Simulation summary

Calculations on Pb substituting for Al (3-fold site) in YAl3C3 [P63/mmc] (1 in 18) with MS-PBEl (remark: doubtful: it includes the strain energy of another functional's geometry) yield a substitution energy of 4.65 eV.
Calculations on hexagonal AsMnRh (11-20) [P6_3mc] (6.0 Å thick film) with r2SCAN meta-GGA (remark: doubtful: it includes the strain energy of another functional's geometry) yield a surface energy of 1.21 J/m2.
Calculations on a neutral O interstitial in Rb4IrO4 [C2/m] (36-atom cell, from the pure elements) with r2SCAN meta-GGA yield a defect formation energy of -0.45 eV.
Calculations on substitutional Cd on the Al site (site 3 of 3) in tetragonal Ag3Al2InSe6 [I-4] (1 of 4 replaced) with r2SCAN meta-GGA yield a lattice constant a of 6.032 Å, a lattice constant c of 34.60 Å, a mean distance from the doped site to its 4 nearest neighbours of 2.637 Å and a change in volume per atom of 1.872 %.
With LDA+U, we obtain for substitutional vanadium on the Sn site in tetragonal Cd2Se4Sn [I-4] (1 of 5 replaced) a net spin moment of the cell of 1.001 μB and a largest spin moment on one atom of 1.210 μB.
Calculations on cubic La3N4Sm [Pm-3m] with DFT (PBEsol) yield a density of states within about 0.4 eV of the Fermi level of 1.282 states/eV per atom, a spin polarisation near the Fermi level of 81.12 % and a largest spin moment on one atom of 5.167 μB.
Calculations on a neutral Pt vacancy (4-fold site) in tetragonal As4La2MnPt3 [P-4m2] (30-atom cell, μi = μi(pure element)) with vdW-DF-cx (remark: not the ground state; doubtful: it includes the strain energy of another functional's geometry) yield a defect formation energy of 1.01 eV.
Calculations on the (010) surface of HgZn2Se3 [Cc] (18.5 Å film) with DFT-LDA (remark: doubtful: it includes the strain energy of another functional's geometry) yield a surface energy of 0.48 J/m2.
With rVV10, we obtain for Br substituting for Se (site 4 of 4) in Ta2NbMoSe8 [Imm2] (1 in 16) a density of states within about 0.4 eV of the Fermi level of 0.555 states/eV per atom.
With PET-MAD-S 1.6 (machine-learned potential), we obtain for ReB2-type tungsten diboride (10-10) (7.6 Å thick film) a surface energy of 3.61 J/m2.
Calculations on tetragonal Ge2Y3 (100) [P4/mbm] (3.8 Å thick film) with r2SCAN meta-GGA yield a work function of 3.07 eV.
With DFT (PBEsol), we obtain for a neutral Ni vacancy (12-fold site) in Ni2Ge [P-62m] (27-atom cell, Ge-rich) a defect formation energy of 0.22 eV.
With revTPSS, we obtain for substitutional Sc on the Al site (site 1 of 7) in monoclinic Al7AsGaN7 [Pm] (1 of 14 replaced) (remark: doubtful: it includes the strain energy of another functional's geometry) a substitution energy of -0.50 eV.
Calculations on orthorhombic Ba3Rh (110) [Cmcm] (12.2 Å thick film) with r2SCAN meta-GGA yield a density of states within about 0.2 eV of the Fermi level of 0.945 states/eV per atom.
With HSE06 hybrid DFT, we obtain for trigonal Al2As3In4P3 [P3m1] a calculated widest gap near the Fermi level of 1.413 eV and a calculated gap between filled and empty levels of 1.413 eV.
With r2SCAN meta-GGA, we obtain for monoclinic RuSiTa (010) [P2_1/m] (5.6 Å thick film) a density of states within about 0.2 eV of the Fermi level of 0.740 states/eV per atom.
With HSE06 hybrid DFT, we obtain for substitutional Sn on the Pb site in orthorhombic CuPbS3Y [Pnma] (1 of 8 replaced) a substitution energy of 0.55 eV.
With DFT (PBEsol), we obtain for tetragonal AgErTe2 [P-42_1m] a lattice constant a of 6.911 Å, a lattice constant c of 4.729 Å, a density of 7.797 g/cm³, a mean distance to the nearest neighbour of 2.873 Å and a shortest distance between two atoms of 2.841 Å. In the lab, AgErTe2 (P-421m) shows a density of 7.6 g/cm³ (tetragonal, AgGdTe2 type, single crystal, X-ray).
With SOGGA, we obtain for hexagonal Cu3Mg3Y (0001) [P6_3/m] (10.9 Å thick film) a work function of 3.72 eV.
Calculations on substitutional Al on the Mn site in monoclinic MnNa2O4Sn [P2/m] (1 of 4 replaced) with DFT (PBEsol) yield a lattice constant a of 5.460 Å, a lattice constant b of 3.175 Å, a lattice constant c of 5.740 Å, a mean distance from the doped site to its 6 nearest neighbours of 1.991 Å and a change in volume per atom of -0.634 %.
Calculations on substitutional Sb on the Sn site (site 2 of 2) in tetragonal Pd12Sn3Ti [P4/mmm] (1 of 6 replaced) with vdW-DF-cx (remark: doubtful: it includes the strain energy of another functional's geometry) yield a substitution energy of 0.64 eV.
Calculations on rhombohedral Al2MoW4 [R-3m] with PET-OMat-S (machine-learned potential) yield a shear modulus (Hill average) of 78.24 GPa, a Young's modulus (Hill average) of 209.0 GPa, an elastic constant C11 of 364.0 GPa, an elastic constant C12 of 171.1 GPa, an elastic constant C13 of 113.5 GPa and an elastic constant C33 of 382.8 GPa.
Calculations on orthorhombic Lu2O5Zr (001) [Cmcm] (10.7 Å thick film) with r2SCAN meta-GGA yield a calculated band gap of 3.63 eV.
With HSE06 hybrid DFT, we obtain for tetragonal F3KLi2 (100) [I4/mmm] (9.4 Å thick film) an electron affinity of 0.76 eV.